Formula  Symmetry  Method  Electron effective mass in the ab plane [m₀]  Conduction-band effective mass along c [m₀]
Ca5Sb3F  I4/mcm  r²SCAN+rVV10  0.56  0.68